Calculated properties

ordered Ge₀.₇₅Si₀.₂₅ (space group P3m1) by GFN1-xTB (tight binding) -> min. optical phonon freq. at Γ (imag. as negative) 46.31 1/cm
ScAlO3 (space group Pm-3m) by DFT (PBE) -> min. optical phonon freq. at Γ (imag. as negative) -263.7 1/cm
AuSbZr₂O₆ (space group P4/mmm) by SevenNet-0 (machine-learned potential) -> min. optical phonon freq. at Γ (imag. as negative) -260.6 1/cm
CoZnO₂ (space group P3m1) by PET-OMat-S (machine-learned potential) (remark: not the ground state) -> min. optical phonon freq. at Γ (imag. as negative) 89.31 1/cm
ordered AlSe₀.₇₅S₀.₂₅ (space group Cm) by PET-OMat-S+D3(BJ) (machine-learned potential) -> min. optical phonon freq. at Γ (imag. as negative) 48.76 1/cm
BaCd2P2 (space group P-3m1), +1% biaxial strain in the (11-20) plane by DFT (PBE) -> min. optical phonon freq. at Γ (imag. as negative) 65.43 1/cm
cubic Laves phase LaAl₂ (space group Fd3̄m) by DFT (PBE) -> min. optical phonon freq. at Γ (imag. as negative) 104.8 1/cm
SrPbZrNbO₆ (space group I4̄) by MACE-MPA-0 (machine-learned potential) -> min. optical phonon freq. at Γ (imag. as negative) -67.19 1/cm
wurtzite InAs, -0.5% biaxial strain parallel to (112̄0) by DFT-LDA -> min. optical phonon freq. at Γ (imag. as negative) 37.82 1/cm
ordered Ga₀.₅Al₀.₅As₀.₅Sb₀.₅ (space group P3m1), -0.8% biaxial strain parallel to (0001) by DFT-LDA -> min. optical phonon freq. at Γ (imag. as negative) 50.60 1/cm
CdSnO₃ (space group Cm) by MACE-MPA-0 (machine-learned potential) -> min. optical phonon freq. at Γ (imag. as negative) 57.71 1/cm
chalcopyrite MgGeP₂ by DFT (PBE) -> min. optical phonon freq. at Γ (imag. as negative) 106.0 1/cm, direction-averaged optical dielectric constant 9.544, polarization-averaged long-wavelength refractive index 3.089
MnFePt₆ (space group P4/mmm) by PET-OMat-S (machine-learned potential) -> min. optical phonon freq. at Γ (imag. as negative) 63.86 1/cm
zincblende GaP (space group F4̄3m), uniaxial strain ε = +1% along [110] by DFT (PBEsol) -> min. optical phonon freq. at Γ (imag. as negative) 352.8 1/cm
ScZn₄ (space group I4/mmm) by DFT-LDA -> min. optical phonon freq. at Γ (imag. as negative) -27.83 1/cm
TiWN (space group P3m1) by SevenNet-0 (machine-learned potential) -> min. optical phonon freq. at Γ (imag. as negative) 167.1 1/cm
ordered Mg₀.₇₅Zn₀.₂₅O (space group Pm3̄m), +0.8% biaxial strain parallel to (001) by DFT (PBE) -> min. optical phonon freq. at Γ (imag. as negative) 172.2 1/cm, direction-averaged optical dielectric constant 3.746
Na₂InPb (space group F4̄3m) by DFT (PBE) (remark: doubtful) -> min. optical phonon freq. at Γ (imag. as negative) -70.79 1/cm
CoCu (space group P6̄m2) by DFT (PBE) -> min. optical phonon freq. at Γ (imag. as negative) 114.4 1/cm
ordered BaTi₀.₅Zr₀.₅O₃ (space group P4mm) by DFT (PBEsol) -> min. optical phonon freq. at Γ (imag. as negative) 90.01 1/cm, direction-averaged optical dielectric constant 5.364, polarization-averaged long-wavelength refractive index 2.316, refractive index difference ne − no -0.089
TiSiC₂ (space group R3m), +1.5% biaxial strain parallel to (0001), zero out-of-plane strain by PET-OMat-S+D3(BJ) (machine-learned potential) -> min. optical phonon freq. at Γ (imag. as negative) 154.7 1/cm
PbCdSSe (space group R3m) by DFT (PBEsol) -> min. optical phonon freq. at Γ (imag. as negative) 64.52 1/cm
In₄ScAlN₆ (space group P3m1), pressurized to 15 GPa by DFT (PBEsol) -> min. optical phonon freq. at Γ (imag. as negative) 42.87 1/cm
ordered Ge₀.₈₇₅Si₀.₁₂₅ (space group P3m1), +3% biaxial strain parallel to (0001), zero out-of-plane strain by Tersoff (force field) -> min. optical phonon freq. at Γ (imag. as negative) 71.21 1/cm
tetragonal PbTiO₃, +2.4% biaxial strain parallel to (100), zero out-of-plane strain by DFT (PBE) -> min. optical phonon freq. at Γ (imag. as negative) 88.40 1/cm, direction-averaged optical dielectric constant 5.863, polarization-averaged long-wavelength refractive index 2.421; vs experiment: unstrained PbTiO3 (P4mm): electronic permittivity 6.25; unstrained PbTiO3 (tetragonal, P4mm): refractive index 2.75 (at 589 nm)
NbMoTiVO₈ (space group Cm) by MACE-MPA-0 (machine-learned potential) -> min. optical phonon freq. at Γ (imag. as negative) 90.27 1/cm
TaSi₃C₄ (space group P3m1) by PET-MAD-S 1.6 (machine-learned potential) -> min. optical phonon freq. at Γ (imag. as negative) 62.09 1/cm
1T-SnSe₂, +1% biaxial strain parallel to (0001) by vdW-DF -> min. optical phonon freq. at Γ (imag. as negative) 115.9 1/cm
PbCaTi₂O₆ (space group I4̄2m) by r2SCAN meta-GGA -> min. optical phonon freq. at Γ (imag. as negative) -117.9 1/cm
B1 AgBr, -1% biaxial strain parallel to (111) by PW91 -> min. optical phonon freq. at Γ (imag. as negative) 72.25 1/cm
NbN (space group I41md) by SevenNet-0 (machine-learned potential) -> min. optical phonon freq. at Γ (imag. as negative) 152.1 1/cm
Co₂OS (space group P6̄m2) by r2SCAN meta-GGA -> min. optical phonon freq. at Γ (imag. as negative) 144.2 1/cm